Computed values

compound, symmetry, method, Re εr at 633 nm wavelength, imaginary part of the dielectric function at 633 nm
TiCu5Ga2, P4/mmm, DFT (r2SCAN), 4.8, 17
La3Ni4Sb4, Immm, DFT (r2SCAN), 2.2, 13
Sb, Pmma, r2SCAN+rVV10, -37, 28
monoclinic Nb6C5, C2/m, DFT (r2SCAN), -2.6, 27
Y2FeZnC, P4/mmm, DFT (r2SCAN), 7.9, 19
CaCo2Ga5, Immm, DFT (r2SCAN), -1.3, 15
Y2CuZn2, C2/m, DFT (r2SCAN), -9.2, 14
Y4ZnS3, I4/mmm, DFT (r2SCAN), -1.1, 11
Mg3Pd4Zn4, I4/mmm, DFT (r2SCAN), -13, 6.6
Pt5Ge, C2/m, DFT (r2SCAN), -10, 26
La3PtGa10, Pmmm, DFT (r2SCAN), 0.44, 23
Li5Hg3, Cmmm, DFT (r2SCAN), -21, 11
LiPrGe2, Pnma, DFT (r2SCAN), 9.7, 16
Mg2Pd3Au, Cmmm, DFT (r2SCAN), -7.4, 15
ScNiP, P21/m, DFT (r2SCAN), 8.7, 21
Zr6CuSn2, P-62m, DFT (r2SCAN), 1.0, 19
Mg2Pd2Zn3, C2/m, DFT (r2SCAN), -6.4, 16
Ba3Ga3Si2, Cmcm, DFT (r2SCAN), 5.6, 14
CaMgIn, Pnma, DFT (r2SCAN), -10, 22
HoPt3, Pm-3m, DFT (r2SCAN), 17, 15
Tl2PtI5, Fmmm, r2SCAN+rVV10, 7.1, 3.0
ScHfNiRh, F-43m, DFT (r2SCAN), -1.2, 10
CaLaPtSi3, Fmmm, DFT (r2SCAN), 11, 20
BaAl11, I41/amd, DFT (r2SCAN), -37, 25